DFT results

[ωB97M-V/SMD//B3LYP-D4] the aqueous cleavage of the Si-N bond of Si(NH2)F2-N(SiH3)2 (a cluster model of silicon nitride) by water (helped by H3PO4), 3 further explicit waters, etchant at 1 mol/L, associative path (remark: this method missed its lab check): Eel(INT3, adduct) − Eel(separated reactants) = -116.0 kJ/mol, electronic energy of the fourth transition state relative to the separated reactants (Si-O breaks and H transfer) = -73.5 kJ/mol, ΔE_elec of adduct IM4 relative to the isolated reactants = -91.4 kJ/mol, electronic energy of the fifth transition state relative to the separated reactants (H transfer) = -52.3 kJ/mol, relative electronic energy of adduct IM5 (separated reactants as zero) = -83.7 kJ/mol, electronic energy of the sixth transition state relative to the separated reactants (Si-N breaks) = -49.8 kJ/mol